Calculated properties

compound & case & functional & remark & change in apparent activation energy relative to the clean surface, both measured from the gas phase [eV] \\
\hline
elementary step *HCOOH → *CHOH + *O on Ir(111) in the presence of 1.9 adsorbed MeCp per nm² & supercell area of 1.61 nm² & r²SCAN+rVV10//rev-vdW-DF2 & the same calculation in rev-vdW-DF2 missed its lab check on clean surfaces' barriers; the clean surface's cell may differ in width & -0.05 \\
surface reaction Ni(CH$_{2}$CHCH$_{2}$)$_{2}$(ads) → Ni(CH$_{2}$CHCH$_{2}$)(CH$_{2}$CHCH)(ads) + H(ads) on Ni/Si-terminated NiSi(111) initially covered with CH$_{3}$ at 5.2 per nm² & supercell area of 1.16 nm² & optB88-vdW//rev-vdW-DF2 & the same calculation in rev-vdW-DF2 missed its lab check on clean surfaces' barriers; the surface itself rearranges; the layer rearranges into a higher form than its reference, and a lower one may exist; it binds differently on the clean surface & 3.01 \\
surface reaction Si$_{2}$Cl$_{6}$(a) → 2 SiCl$_{3}$(a) on Si-terminated NiSi$_{2}$ (111) precovered with 15.6 Ni per square nanometre & supercell area of 1.15 nm² & r²SCAN+rVV10//rev-vdW-DF2 & the same calculation in rev-vdW-DF2 missed its lab check on clean surfaces' barriers; only an estimate, as no saddle converged; it binds differently on the clean surface; the clean surface's value is doubtful; further bonds break past the saddle & -1.81 \\
Al(CH$_{3}$)$_{2}$Cl* → Al(CH$_{3}$)Cl* + CH$_{3}$* on iPr-amd-precovered (1.2 nm⁻²) Al/Ni-terminated NiAl(110) & 1.64 nm² cell, iPr-amd: N,N'-diisopropylacetamidinate & RPBE//rev-vdW-DF2 & the barrier may be too high, as the path starts above the reactants' lowest state; the saddle has no imaginary mode on a rigid slab; the clean surface's cell may differ in width & 1.39 \\
the reaction Si3H8* → SiH3SiHSiH3* + H* on Si-terminated TaSi2(10-12) precovered with 7.9 CH3 per nm² & 1.53 nm² cell & rev-vdW-DF2 & this method missed its lab check on clean surfaces' barriers; the layer has a lower arrangement that the search missed; the saddle has no imaginary mode on a rigid slab; the surface itself rearranges; counts from the reactant's rearranged layer; the top may be too high, as its layer is in a higher form than the reactant's; the saddle is mainly another motion than the bond's breaking; it binds differently on the clean surface; further bonds break past the saddle & 2.05 \\
CH$_{3}$CH(CH$_{3}$)OH(ads) → CH$_{3}$CH(CH$_{2}$)OH(ads) + H(ads) on Ru(0001) with 1.3 nm⁻² of preadsorbed 2,4-dimethylpentadienyl & 1.59 nm² cell, dmpd: 2,4-dimethylpentadienyl & optB88-vdW//rev-vdW-DF2 & the same calculation in rev-vdW-DF2 missed its lab check on clean surfaces' barriers; the clean surface's cell may differ in width & 0.21 \\
elementary step SiH$_{3}$Cl* → SiH$_{3}$* + Cl* on the Si termination of tetragonal WSi$_{2}$(112) at 12.9 nm⁻² O precoverage & supercell area of 1.24 nm² & RPBE//rev-vdW-DF2 & the surface itself rearranges; may include a further rebuilding of the surface; it binds differently on the clean surface & 1.51 \\
SiH$_{2}$Cl$_{2}$* → SiH$_{2}$Cl* + Cl* on Si-terminated C54-TiSi$_{2}$(111) with preadsorbed CH$_{3}$CH(CH$_{3}$)O at 4.4 nm⁻² & supercell area of 1.36 nm² & r²SCAN+rVV10//rev-vdW-DF2 & the same calculation in rev-vdW-DF2 missed its lab check on clean surfaces' barriers; the layer has a lower arrangement that the search missed; the surface itself rearranges; counts from the reactant's rearranged layer; the top may be too high, as its layer is in a higher form than the reactant's; the search may have missed a lower arrangement of the layer; getting through the layer probably has a higher barrier; it binds differently on the clean surface; the clean surface's value is doubtful & 1.31 \\
reaction Rh(acac)(CO)$_{2}$* → Rh(CH$_{3}$C(O)CHC(CH$_{2}$)O)(CO)$_{2}$* + H* on Rh(211) precovered with 11.2 B per nm² & 1.78 nm² cell, acac: acetylacetonate & rev-vdW-DF2 & this method missed its lab check on clean surfaces' barriers; it binds differently on the clean surface & 0.73 \\
the reaction (CH3)2NNH2* → N(CH3)2* + NH2* on Mo(110) precovered with 10.7 O per nm² & 1.12 nm² cell & optB88-vdW//rev-vdW-DF2 & the same calculation in rev-vdW-DF2 missed its lab check on clean surfaces' barriers; the layer has a lower arrangement that the search missed & 0.18 \\
surface reaction SiCl$_{4}$(ads) → SiCl$_{3}$(ads) + Cl(ads) on Co/Si-terminated CoSi(100) initially covered with CH$_{2}$CHCH$_{2}$ at 3.4 per nm² & supercell area of 1.17 nm² & rev-vdW-DF2 & this method missed its lab check on clean surfaces' barriers; the layer rearranges into a higher form than its reference, and a lower one may exist; it binds differently on the clean surface & 0.68 \\
reaction Al(CH3)2Cl* → Al(CH3)Cl* + CH3* on Al-terminated θ-CuAl2(001) precovered with 1.1 iPr-amd per nm² & 1.83 nm² cell, iPr-amd: N,N'-diisopropylacetamidinate & RPBE//rev-vdW-DF2 & the clean surface's cell may differ in width & 0.52 \\
HI dissociation (HI* → H* + I*) on Al/Co-terminated CoAl(110) carrying 3.3 preadsorbed I per square nanometre & supercell area of 0.91 nm² & RPBE//rev-vdW-DF2 & the saddle is mainly another motion than the bond's breaking; the clean surface's value is doubtful & -0.04 \\
Si$_{3}$H$_{8}$* + I* → SiH$_{3}$SiH$_{2}$SiH$_{2}$* + HI* on NbSi$_{2}$(10$\bar{1}$2) (Si termination, precovered with 5.2 I per nm²) & supercell area of 1.53 nm² & r²SCAN+rVV10//rev-vdW-DF2 & the same calculation in rev-vdW-DF2 missed its lab check on clean surfaces' barriers; the barrier may be too high, as the path starts above the reactants' lowest state; the surface itself rearranges; it binds differently on the clean surface; the clean surface's value is doubtful & 1.81 \\
dissociation of adsorbed Si$_{3}$H$_{8}$ into adsorbed SiH$_{3}$SiH$_{2}$ and SiH$_{3}$ on the Si-terminated (112) surface of tetragonal MoSi$_{2}$ carrying 2.4 (CH$_{3}$)$_{3}$CN per nm² & supercell area of 1.65 nm² & rev-vdW-DF2 & this method missed its lab check on clean surfaces' barriers; the barrier may be too high, as the path starts above the reactants' lowest state; the layer rearranges into a higher form than its reference, and a lower one may exist; only an estimate, as no saddle converged; the clean surface's cell may differ in width & 1.15 \\
SiH$_{4}$* → SiH$_{3}$* + H* on F-precovered, Si-terminated Mo$_{3}$Si(110) (17.7 F/nm²) & supercell area of 1.35 nm² & rev-vdW-DF2 & this method missed its lab check on clean surfaces' barriers; the barrier may be too high, as the path starts above the reactants' lowest state; the surface itself rearranges; the layer rearranges into a higher form than its reference, and a lower one may exist; it binds differently on the clean surface & 3.28 \\